Computed values

Crystal & Symmetry & Case & Method & Remark & Result \\
\hline
a 2-atom Mn cluster on monolayer MoTe2 & - & - & r2SCAN+rVV10 & this method missed its lab check; reactions weren't searched for, so a lower one may exist & energy of the surface-bond-breaking configuration relative to the lowest-energy intact configuration -2.39 eV \\
hydroxyl-terminated hexagonal La₂O₃(0001) with a surface OH density of 10.0 nm⁻² & - & band of the bend of OH bonded to Hf and two La (the 2nd highest in wavenumber of 4 such; one mode per cell) at the reacting site before the step O-HfCl3* + H2O → O-HfCl2(OH)* + HCl (earlier: HfCl4 binds at O-H and loses Cl as HCl), 1.2 nm² cell & r2SCAN+rVV10 & not checked against measurements; one of several forms of this termination & integrated IR absorption intensity per cell, polarised along the surface normal 19 km/mol \\
MgAl2O4 spinel & Fd-3m & Sb on Mg's site & r²SCAN & - & local magnetic moment on the Sb atom in charge state 0, within its PAW sphere 0.34 μB \\
a-InGaZnO (In:Ga:Zn = 2:1:1) & - & O atom (bonded to 4 In; 3.83 Å from the defect) at interstitial H (charge -1; as a hydroxyl; nearest metals Zn at 2.6 Å, Ga at 2.7 Å, In at 2.7 Å, In at 2.7 Å and Zn at 3.1 Å) & r²SCAN & such values missed their lab check; a learned potential made the glass; it may ionize in a larger cell; metals trap two of the electrons, and in HSE06 such forms are almost never as stable as charge +1 & oxygen-17 quadrupolar coupling C_Q -2.23 MHz; EFG tensor asymmetry 0.77 \\
surface-fluorinated (1̄11)-oriented monoclinic HfO₂ (fluorine areal density 18.3 nm⁻²) & - & C atom (bonded to 2 H, C and Al; one of 2 alike) of intact adsorbed AlEt3, coverage 0.76 per nm² & r2SCAN ΔSCF on r2SCAN+rVV10 geometries & its lab check passed, but had no case like this; the surface is metastable, as it has a lower form; partly dissociated, with a bond stretched by over 18%; a bond of the surface opens & E_B(C 1s) (adsorbate-free surface E_vac = 0, calibrated to one experimental line) 289.50 eV \\
the aqueous cleavage of the Si-O bond of Si(CH2CH2CF3)(CH3)2-OSiH3 (a cluster model of a silylated oxide or low-k film) by HF & - & 3 further explicit waters, etchant at 1 mol/L, associative path & PBE0-D3(BJ)/SMD//B3LYP-D4 & this method missed its lab check; in ωB97M-V/SMD it lies below a neighboring minimum, so is no barrier from that side & Gibbs free energy of the first transition state (Si-F bond formation and 2 H transfers) relative to the separated reactants at 25 °C 109.5 kJ mol⁻¹; Gibbs free energy of TS2 (Si–O bond cleavage with 2 H transfers) relative to the separated reactants at 25 °C 107.6 kJ mol⁻¹ \\
bare Pd(111) & - & surface Pd atom (bonded to H and 9 Pd; level with the adsorbate-free surface's top heavy atom; one of 3 alike) beside reacted SiHMe3 (split into C3H9Si (on Pd) and H (on Pd)), coverage 0.95 per nm² & PBEsol ΔSCF on r2SCAN+rVV10 geometries & its lab check passed, but had no case like this; other products may be lower & Pd 3d5/2 binding energy (referenced to the Fermi level, calibrated to one measured line) 335.03 eV; palladium 3d5/2 core-electron binding energy shift (ΔCEBE) from the same level in the substrate -0.06 eV \\
reaction Rh(MeCp)(chd)* → Rh(MeCp)* + chd* on Rh(211) precovered with 1.7 (MeCp) per nm² & - & 1.78 nm² cell, chd: 1,3-cyclohexadiene & optB88-vdW//rev-vdW-DF2 & the same calculation in rev-vdW-DF2 missed its lab check on clean surfaces' barriers; an adsorbed state may be short-lived; the layer has a lower arrangement that the search missed; DFT didn't follow the whole path & E_TS − E_IS, with the adsorbed reactant as initial state 1.50 eV \\
hydroxylated α-cristobalite SiO₂(101) (single silanols, 4.9 OH/nm²) & - & reaction O-BH2* + H2O → O-BH(OH)* + H2 (co-reactant's ligand exchange; following O-H* + BH3 → O-BH2* + H2; the grafted B is bonded to one O of the surface), 1.63 nm² cell & HSE06-D3(BJ)//r2SCAN+rVV10 with a CCSD(T) cluster correction & r2SCAN+rVV10 missed its lab check on barriers & energy barrier relative to the adsorbed reactants 1.03 eV; E_TS relative to the separated reactants 0.21 eV; E(TS) − E(adsorbed products) 1.57 eV \\
polar orthorhombic (Pca21) HfO2 with Al on 6.25% of the cation sites and H on 3.12% of the anion sites & - & stress-free, one quasi-random Hf30Al2O62H2 cell, single domain, axis 1 the long one and 3 along the polarization as counted from fluorite & LDA & not checked against measurements & piezoelectric coefficient e33 -1.80 C/m2; piezoelectric coefficient e31 -1.59 C/m2; piezoelectric coefficient e32 -1.57 C/m2; piezoelectric coefficient e15 -0.26 C/m2; piezoelectric coefficient e24 0.71 C/m2 \\
cubic Y2O3 & Ia-3 & Ge on Y's site next to Ge on Y's site, charge +2, on the Y site with 6 O at 2.25 to 2.33 Å & r²SCAN & such values missed their lab check & ΔE_B(O 1s) w.r.t. perfect bulk (initial-state approx., 1 atom, 3.5 Å from defect center) 1.33 eV; ΔE_B(O 1s) w.r.t. perfect bulk (initial-state approx., 1 atom, 3.6 Å from defect center) 1.37 eV; ΔE_B(O 1s) w.r.t. perfect bulk (initial-state approx., 1 atom, 4.5 Å from defect center) -0.09 eV \\
amorphous In-Ga-Zn oxide (In:Ga:Zn = 1:4:1) & - & O atom (bonded to 2 Ga and 1 Zn; 3.56 Å from the defect) at interstitial H (charge -1; as a hydroxyl; nearest metals Ga at 2.4 Å, Ga at 2.5 Å, Ga at 2.6 Å, Ga at 3.0 Å and In at 3.1 Å) & HSE06 on r2SCAN geometries & such values missed their lab check; a learned potential made the glass; metals trap two of the electrons, and in HSE06 such forms are almost never as stable as charge +1 & oxygen-17 quadrupolar coupling C_Q 4.79 MHz \\